Compound	System	Theory	Remark	Result
underdense amorphous InGaZnO4 of density 4.75 g/cm³	O atom (neighbours Zn at 1.85 Å (which has 3 O), Zn at 1.91 Å (4 O), In at 2.17 Å (5 O); 2.7 Å from the defect) with the most spin in its sphere at interstitial H (charge 0; as H on metal; nearest metals Zn at 1.7 Å, Ga at 2.0 Å, Zn at 3.3 Å, Zn at 3.7 Å and In at 3.7 Å)	LAK on r2SCAN geometries	a learned potential made the glass; the structure isn't a minimum in HSE06; this form is never the stable one in HSE06	local s spin magnetization inside the PAW sphere 0.006 electrons; p-orbital spin population in the atom's PAW sphere 0.229 electrons
amorphous In-Ga-Zn-O (In:Ga:Zn = 1:1:2)	Ga atom (neighbours O at 1.83, 1.83 and 1.85 Å; nearest metal Zn at 2.88 Å; 1.82 Å from the defect) with the most spin in its sphere at an O vacancy (charge +1; the missing O was bonded to 1 In and 2 Ga; nearest metals Ga at 1.8 Å, Ga at 1.8 Å, In at 2.3 Å, Zn at 3.1 Å and Ga at 3.4 Å)	LAK on r2SCAN geometries	a learned potential made the glass; this form is never the stable one in HSE06	local s spin magnetization inside the PAW sphere 0.045 electrons; p-orbital spin population in the atom's PAW sphere 0.065 electrons; on-site d spin population (PAW sphere) 0.012 electrons
amorphous InGaO_x (In/Ga = 1/2)	O atom (neighbours Ga at 1.81 Å (which has 3 O), Ga at 2.04 Å (5 O), In at 2.19 Å (5 O); 2.83 Å from the defect) at an O vacancy (charge +1; the missing O was bonded to 4 Ga; nearest metals Ga at 1.9 Å, Ga at 2.3 Å, Ga at 2.3 Å, Ga at 2.4 Å and Ga at 3.2 Å)	LAK on r2SCAN geometries	a learned potential made the glass; this form is never the stable one in HSE06	local s spin magnetization inside the PAW sphere 0.004 electrons; p-orbital spin population in the atom's PAW sphere 0.072 electrons
amorphous In-Ga-Zn-O (In:Ga:Zn = 4:1:1)	H atom (neighbours Ga at 1.79 Å (which has 4 O), In at 1.84 Å (5 O); nearest O at 2.47 and 2.49 Å) at an O vacancy holding one H (charge 0; as H on metal; the missing O was bonded to 1 In and 2 Ga; nearest metals In at 1.9 Å, Zn at 2.0 Å, In at 2.4 Å, In at 2.5 Å and Ga at 3.4 Å)	LAK on r2SCAN geometries	a learned potential made the glass; the structure isn't a minimum in HSE06; this form is never the stable one in HSE06	local s spin magnetization inside the PAW sphere 0.002 electrons
amorphous In-Ga-Zn-O (In:Ga:Zn = 3:1:1)	In atom (neighbours O at 2.09, 2.16, 2.19 and 2.32 Å; nearest metal Zn at 3.16 Å; 2.14 Å from the defect) with the most spin in its sphere at an O vacancy (charge +1; the missing O was bonded to 1 In and 3 Zn; nearest metals In at 2.1 Å, Zn at 2.2 Å, Zn at 2.5 Å, Zn at 2.7 Å and Zn at 3.3 Å)	r2SCAN meta-GGA	a learned potential made the glass; it may ionize in a larger cell; this form is never the stable one in HSE06	local s spin magnetization inside the PAW sphere 0.119 electrons; p-orbital spin population in the atom's PAW sphere 0.045 electrons; on-site d spin population (PAW sphere) 0.002 electrons
amorphous In-Ga-Zn-O (In:Ga:Zn = 1:3:2)	Ga atom (neighbours O at 1.82, 1.84, 1.84 and 1.86 Å; nearest metal Zn at 2.99 Å; 4.45 Å from the defect) at an O vacancy (charge +1; the missing O was bonded to 2 Ga and 2 Zn; nearest metals Zn at 1.4 Å, Ga at 1.8 Å, Zn at 2.3 Å, Ga at 2.3 Å and Ga at 3.4 Å)	HSE06 on r2SCAN geometries	a learned potential made the glass; this form is never the stable one in HSE06	local s spin magnetization inside the PAW sphere 0.002 electrons; p-orbital spin population in the atom's PAW sphere 0.003 electrons; on-site d spin population (PAW sphere) 0.001 electrons
amorphous GaZnO_x (Ga/Zn = 1/1)	O atom (neighbours Ga at 1.87 Å (which has 4 O), Ga at 1.89 Å (3 O), Zn at 2.01 Å (5 O); 3.03 Å from the defect) at an O vacancy holding one H (charge 0; as H on metal; the missing O was bonded to 1 Ga and 3 Zn; nearest metals Zn at 1.7 Å, Zn at 2.0 Å, Ga at 2.2 Å, Zn at 2.7 Å and Ga at 3.3 Å)	LAK on r2SCAN geometries	a learned potential made the glass; this form is never the stable one in HSE06	local s spin magnetization inside the PAW sphere 0.011 electrons; p-orbital spin population in the atom's PAW sphere 0.118 electrons
amorphous In-Ga-Zn oxide (In:Ga:Zn = 10:1:1)	Ga atom (neighbours O at 1.80, 1.83 and 1.87 Å; nearest metal Zn at 3.13 Å; 1.9 Å from the defect) with the most spin in its sphere at an O vacancy (charge +1; the missing O was bonded to 3 In and 1 Ga; nearest metals Ga at 1.9 Å, In at 2.3 Å, In at 2.5 Å, In at 2.8 Å and In at 3.5 Å)	HSE06 on r2SCAN geometries	a learned potential made the glass; this form is never the stable one in HSE06	local s spin magnetization inside the PAW sphere 0.070 electrons; p-orbital spin population in the atom's PAW sphere 0.092 electrons; on-site d spin population (PAW sphere) 0.009 electrons
amorphous GaZnO_x (Ga/Zn = 1/2)	Zn atom (neighbours O at 1.92, 1.92, 2.02 and 2.32 Å; nearest metal Ga at 2.87 Å; 2.09 Å from the defect) at an O vacancy (charge +1; the missing O was bonded to 4 Zn; nearest metals Zn at 1.7 Å, Zn at 2.1 Å, Zn at 2.1 Å, Zn at 2.6 Å and Zn at 3.2 Å)	HSE06 on r2SCAN geometries	a learned potential made the glass; this form is never the stable one in HSE06	local s spin magnetization inside the PAW sphere 0.004 electrons; p-orbital spin population in the atom's PAW sphere 0.010 electrons; on-site d spin population (PAW sphere) 0.015 electrons
amorphous In-Ga-Zn oxide (In:Ga:Zn = 4:2:3)	In atom (neighbours O at 2.13, 2.15, 2.16, 2.18, 2.37 and 2.39 Å; nearest metal Zn at 3.19 Å; 4.53 Å from the defect) at interstitial H (charge 0; as H on metal; nearest metals Zn at 1.8 Å, In at 2.0 Å, Zn at 3.1 Å, In at 3.1 Å and Zn at 3.1 Å)	r2SCAN meta-GGA	a learned potential made the glass; the structure isn't a minimum in HSE06; this form is never the stable one in HSE06	local s spin magnetization inside the PAW sphere -0.003 electrons; p-orbital spin population in the atom's PAW sphere -0.001 electrons; on-site d spin population (PAW sphere) 0.002 electrons
amorphous Ga2O3	H atom (nearest O at 0.988 and 2.83 Å; its O has Ga at 1.93 Å (which has 4 O), Ga at 1.94 Å (4 O)) at an O vacancy holding two H (charge +1; as one H on metal and a hydroxyl; the missing O was bonded to 3 Ga; nearest metals Ga at 1.9 Å, Ga at 1.9 Å, Ga at 2.5 Å, Ga at 3.3 Å and Ga at 3.5 Å)	LAK on r2SCAN geometries	a learned potential made the glass; this form is never the stable one in HSE06	local s spin magnetization inside the PAW sphere -0.002 electrons
amorphous In-Ga-Zn-O (In:Ga:Zn = 5:1:6)	Zn atom (neighbours O at 1.95, 1.96 and 1.97 Å; H at 1.75 and 1.85 Å; nearest metal Zn at 3.01 Å; 1.75 Å from the defect) at an O vacancy holding two H (charge +1; as two H on metals; the missing O was bonded to 4 Zn; nearest metals Zn at 1.8 Å, Zn at 1.9 Å, Zn at 1.9 Å, Zn at 2.1 Å and Ga at 3.5 Å)	r2SCAN meta-GGA	a learned potential made the glass; the structure isn't a minimum in HSE06; this form is never the stable one in HSE06	local s spin magnetization inside the PAW sphere -0.011 electrons; p-orbital spin population in the atom's PAW sphere -0.005 electrons; on-site d spin population (PAW sphere) 0.067 electrons
amorphous Ga-Zn oxide (Ga:Zn = 1:5)	O atom (neighbours Ga at 1.81 Å (which has 3 O), Zn at 2.00 Å (4 O), Zn at 2.01 Å (4 O), Zn at 2.16 Å (4 O); 2.85 Å from the defect) at an O vacancy (charge +1; the missing O was bonded to 2 Ga and 1 Zn; nearest metals Ga at 1.6 Å, Zn at 1.8 Å, Ga at 2.1 Å, Zn at 3.4 Å and Zn at 3.4 Å)	HSE06 on r2SCAN geometries	a learned potential made the glass; this form is never the stable one in HSE06	local s spin magnetization inside the PAW sphere 0.003 electrons; p-orbital spin population in the atom's PAW sphere 0.061 electrons
amorphous In-Ga-Zn-O (In:Ga:Zn = 1:2:1)	O atom (neighbours Ga at 1.92 Å (which has 4 O), In at 2.14 Å (4 O), In at 2.17 Å (6 O); 1.97 Å from the defect) at an O vacancy holding one H (charge 0; as H on metal; the missing O was bonded to 1 In and 2 Ga; nearest metals In at 1.7 Å, Ga at 1.8 Å, In at 2.7 Å, Ga at 2.8 Å and Ga at 3.3 Å)	HSE06 on r2SCAN geometries	a learned potential made the glass; it may ionize in a larger cell; this form is never the stable one in HSE06	local s spin magnetization inside the PAW sphere 0.009 electrons; p-orbital spin population in the atom's PAW sphere 0.081 electrons
amorphous InGaO_x (In/Ga = 1/5)	In atom (neighbours O at 2.08, 2.12, 2.14, 2.23 and 2.25 Å; nearest metal Ga at 3.09 Å; 5.1 Å from the defect) at an O vacancy (charge +1; the missing O was bonded to 3 Ga; nearest metals Ga at 1.8 Å, Ga at 2.2 Å, Ga at 2.2 Å, Ga at 2.7 Å and Ga at 3.4 Å)	LAK on r2SCAN geometries	a learned potential made the glass; this form is never the stable one in HSE06	local s spin magnetization inside the PAW sphere 0.002 electrons; p-orbital spin population in the atom's PAW sphere 0.000 electrons; on-site d spin population (PAW sphere) 0.001 electrons
amorphous InZnO_x (In/Zn = 1/3)	In atom (neighbours O at 2.00, 2.07, 2.11, 2.23 and 2.24 Å; nearest metal In at 3.18 Å; 3.2 Å from the defect) at interstitial H (charge 0; as H on metal; nearest metals Zn at 1.7 Å, Zn at 1.8 Å, Zn at 2.8 Å, Zn at 2.9 Å and In at 2.9 Å)	LAK on r2SCAN geometries	a learned potential made the glass; the structure isn't a minimum in HSE06; this form is never the stable one in HSE06	local s spin magnetization inside the PAW sphere -0.001 electrons; p-orbital spin population in the atom's PAW sphere -0.002 electrons; on-site d spin population (PAW sphere) 0.000 electrons
amorphous In-Ga-Zn-O (In:Ga:Zn = 1:3:6)	Zn atom (neighbours O at 1.95, 1.97, 1.98, 2.16 and 2.34 Å; nearest metal Ga at 2.88 Å; 4.8 Å from the defect) at an O vacancy (charge +1; the missing O was bonded to 1 In, 1 Ga and 1 Zn; nearest metals Ga at 2.1 Å, In at 2.1 Å, Zn at 2.5 Å, Zn at 3.2 Å and Ga at 3.4 Å)	r2SCAN meta-GGA	a learned potential made the glass; this form is never the stable one in HSE06	local s spin magnetization inside the PAW sphere 0.004 electrons; p-orbital spin population in the atom's PAW sphere 0.002 electrons; on-site d spin population (PAW sphere) 0.000 electrons
amorphous In-Ga-Zn-O (In:Ga:Zn = 2:1:1)	In atom (neighbours O at 2.11, 2.17, 2.17, 2.18 and 2.21 Å; nearest metal Ga at 3.11 Å; 2.64 Å from the defect) at an O vacancy holding one H (charge 0; as H on metal; the missing O was bonded to 3 In and 1 Zn; nearest metals Ga at 1.7 Å, In at 1.8 Å, In at 2.3 Å, Zn at 2.9 Å and In at 3.6 Å)	r2SCAN meta-GGA	a learned potential made the glass; this form is never the stable one in HSE06	local s spin magnetization inside the PAW sphere 0.004 electrons; p-orbital spin population in the atom's PAW sphere 0.003 electrons; on-site d spin population (PAW sphere) 0.001 electrons
amorphous In-Ga-Zn-O (In:Ga:Zn = 3:1:2)	In atom (neighbours O at 2.07, 2.11, 2.15, 2.19, 2.28 and 2.54 Å; nearest metal Ga at 3.12 Å; 5.23 Å from the defect) at an O vacancy (charge +1; the missing O was bonded to 3 In; nearest metals In at 2.1 Å, In at 2.3 Å, In at 3.0 Å, Zn at 3.4 Å and Zn at 3.4 Å)	HSE06 on r2SCAN geometries	a learned potential made the glass; it may ionize in a larger cell; this form is never the stable one in HSE06	local s spin magnetization inside the PAW sphere 0.003 electrons; p-orbital spin population in the atom's PAW sphere 0.000 electrons; on-site d spin population (PAW sphere) 0.000 electrons
amorphous GaZnO_x (Ga/Zn = 5/1)	Ga atom (neighbours O at 1.89, 1.91, 1.92, 1.93 and 2.13 Å; nearest metal Zn at 2.78 Å; 4.65 Å from the defect) at an O vacancy (charge +1; the missing O was bonded to 3 Ga; nearest metals Ga at 1.8 Å, Ga at 2.0 Å, Ga at 2.3 Å, Ga at 3.2 Å and Ga at 3.7 Å)	HSE06 on r2SCAN geometries	a learned potential made the glass; this form is never the stable one in HSE06	local s spin magnetization inside the PAW sphere 0.003 electrons; p-orbital spin population in the atom's PAW sphere 0.003 electrons; on-site d spin population (PAW sphere) 0.001 electrons
amorphous In-Ga-Zn-O (In:Ga:Zn = 2:3:1)	Ga atom (neighbours O at 1.82, 1.84 and 1.87 Å; nearest metal Zn at 3.10 Å; 1.91 Å from the defect) with the most spin in its sphere at an O vacancy (charge +1; the missing O was bonded to 2 In and 2 Ga; nearest metals Ga at 1.9 Å, In at 2.3 Å, Ga at 2.5 Å, In at 2.8 Å and In at 3.6 Å)	LAK on r2SCAN geometries	a learned potential made the glass; it may ionize in a larger cell; this form is never the stable one in HSE06	local s spin magnetization inside the PAW sphere 0.093 electrons; p-orbital spin population in the atom's PAW sphere 0.099 electrons; on-site d spin population (PAW sphere) 0.004 electrons
amorphous In-Ga-Zn-O (In:Ga:Zn = 1:4:1)	O atom (neighbours Ga at 1.83 Å (which has 4 O), Zn at 1.97 Å (6 O), In at 2.08 Å (4 O); 3.33 Å from the defect) at an O vacancy (charge +1; the missing O was bonded to 1 In, 1 Ga and 1 Zn; nearest metals In at 2.0 Å, Ga at 2.1 Å, Zn at 2.2 Å, Ga at 3.3 Å and Ga at 3.7 Å)	HSE06 on r2SCAN geometries	a learned potential made the glass; this form is never the stable one in HSE06	local s spin magnetization inside the PAW sphere 0.005 electrons; p-orbital spin population in the atom's PAW sphere 0.045 electrons
amorphous In-Ga oxide (In:Ga = 2:1)	O atom (neighbours Ga at 1.89 Å (which has 5 O), In at 2.11 Å (4 O), In at 2.23 Å (6 O); 2.55 Å from the defect) at an O vacancy (charge +1; the missing O was bonded to 4 In; nearest metals In at 2.1 Å, In at 2.1 Å, In at 2.4 Å, In at 2.4 Å and Ga at 3.8 Å)	r2SCAN meta-GGA	a learned potential made the glass; it may ionize in a larger cell	local s spin magnetization inside the PAW sphere 0.007 electrons; p-orbital spin population in the atom's PAW sphere 0.053 electrons
amorphous In-Ga oxide (In:Ga = 1:1)	In atom (neighbours O at 2.11, 2.17, 2.20, 2.22, 2.22 and 2.22 Å; nearest metal Ga at 3.02 Å; 5.08 Å from the defect) at an O vacancy (charge +1; the missing O was bonded to 1 In and 2 Ga; nearest metals Ga at 1.8 Å, Ga at 1.9 Å, In at 2.3 Å, In at 3.5 Å and Ga at 3.6 Å)	LAK on r2SCAN geometries	a learned potential made the glass; this form is never the stable one in HSE06	local s spin magnetization inside the PAW sphere 0.002 electrons; p-orbital spin population in the atom's PAW sphere 0.001 electrons; on-site d spin population (PAW sphere) 0.001 electrons
amorphous InZnO_x (In/Zn = 5/1)	H atom (neighbours Zn at 1.85 Å (which has 4 O); nearest O at 2.18 and 2.38 Å) with the most spin in its sphere at interstitial H (charge 0; as H on metal; nearest metals Zn at 1.9 Å, Zn at 2.8 Å, Zn at 3.0 Å, In at 3.0 Å and In at 3.1 Å)	HSE06 on r2SCAN geometries	a learned potential made the glass; this form is never the stable one in HSE06	local s spin magnetization inside the PAW sphere 0.305 electrons
amorphous GaZnO_x (Ga/Zn = 2/1)	Zn atom (neighbours O at 1.94, 1.95 and 2.00 Å; nearest metal Ga at 2.94 Å; 2.58 Å from the defect) at an O vacancy (charge +1; the missing O was bonded to 2 Ga and 2 Zn; nearest metals Ga at 2.2 Å, Ga at 2.3 Å, Zn at 2.4 Å, Zn at 2.6 Å and Ga at 3.5 Å)	HSE06 on r2SCAN geometries	a learned potential made the glass; this form is never the stable one in HSE06	local s spin magnetization inside the PAW sphere 0.019 electrons; p-orbital spin population in the atom's PAW sphere 0.024 electrons; on-site d spin population (PAW sphere) 0.012 electrons
amorphous InZnO_x (In/Zn = 1/5)	O atom (neighbours Zn at 1.98 Å (which has 3 O), Zn at 2.01 Å (4 O), In at 2.11 Å (4 O), Zn at 2.14 Å (5 O); 2.71 Å from the defect) at an O vacancy (charge +1; the missing O was bonded to 1 In and 4 Zn; nearest metals Zn at 2.0 Å, Zn at 2.0 Å, Zn at 2.0 Å, In at 2.5 Å and Zn at 2.7 Å)	HSE06 on r2SCAN geometries	a learned potential made the glass; it may ionize in a larger cell; this form is never the stable one in HSE06	local s spin magnetization inside the PAW sphere 0.003 electrons; p-orbital spin population in the atom's PAW sphere 0.035 electrons